* rhombohedral BaTiO3 (R3m), Zn on Ba's site: r2SCAN meta-GGA (remark: the spin is unsure) no. of unpaired e⁻ (charge +4) 2, no. of unpaired e⁻ (charge +2) 0.0, no. of unpaired e⁻ (charge 0) 0.0, local magnetic moment on the Zn atom in charge state +4, within its PAW sphere 0.08 μ_B